LiAuRe2O8 [I-4] by MACE-MPA-0+D3(BJ) (machine-learned potential) => lowest optical phonon at the zone centre (negative if imaginary) -260.8 cm⁻¹
Mg3ZnO4 [#221], -1% biaxial strain in the (001) plane by rigid-ion Morse (force field) => lowest optical phonon at the zone centre (negative if imaginary) 177.4 cm⁻¹
Sc2InY2N5 [R-3m] by PET-OMat-S (machine-learned potential) => lowest optical phonon at the zone centre (negative if imaginary) 81.10 cm⁻¹
TaS2, sheet, -1% biaxial strain in its plane by PET-OMat-S (machine-learned potential) => lowest optical phonon at the zone centre (negative if imaginary) 230.6 cm⁻¹
BaSrHfPbO6 [P42/mmc] by MACE-MPA-0 (machine-learned potential) => lowest optical phonon at the zone centre (negative if imaginary) -158.8 cm⁻¹
RuCuAl4 [#129], +2% biaxial strain in the (001) plane by PBE => lowest optical phonon at the zone centre (negative if imaginary) -34.85 cm⁻¹
IrCu [#65] by PET-OMat-S (machine-learned potential) => lowest optical phonon at the zone centre (negative if imaginary) -68.64 cm⁻¹
InAlO3 [#160] by PBE => lowest optical phonon at the zone centre (negative if imaginary) 178.0 cm⁻¹
Rb3NbO8 [I-42m] by PBE => lowest optical phonon at the zone centre (negative if imaginary) 32.40 cm⁻¹, mean electronic relative permittivity 2.691, long-wavelength refractive index (mean over directions) 1.640, birefringence (extraordinary less ordinary index) -0.013
PdNiGe4 [#166] by PET-OMat-S (machine-learned potential) => lowest optical phonon at the zone centre (negative if imaginary) 53.10 cm⁻¹
hexagonal La2O3 [P-3m1] by revPBE => lowest optical phonon at the zone centre (negative if imaginary) 93.77 cm⁻¹, mean electronic relative permittivity 4.726, long-wavelength refractive index (mean over directions) 2.174, birefringence (extraordinary less ordinary index) -0.034 [measured: electronic permittivity 4 (from refractive index squared), refractive index 1.89 (at 2000 nm)]
beta-indium(II) selenide, -0.8% biaxial strain in the (0001) plane by r2SCAN+D4 => lowest optical phonon at the zone centre (negative if imaginary) 15.60 cm⁻¹
Li2LaBiS4 [#12] by PET-MAD-S 1.6+D3(BJ) (machine-learned potential) => lowest optical phonon at the zone centre (negative if imaginary) 47.46 cm⁻¹
Zn2STe [#156], -2.25% biaxial strain in the (11-20) plane by Stillinger-Weber (force field) => lowest optical phonon at the zone centre (negative if imaginary) 83.59 cm⁻¹
SiZrO4 [#119], -3.6% biaxial strain in the (001) plane, other dimensions held by rigid-ion Morse (force field) (remark: doubtful: it relaxed to a cell whose proportions differ from the given one's by over 8%) => lowest optical phonon at the zone centre (negative if imaginary) 145.5 cm⁻¹
Mg5SSe2Te2 [#44] by PET-OMAD-S+D3(BJ) (machine-learned potential) => lowest optical phonon at the zone centre (negative if imaginary) 31.57 cm⁻¹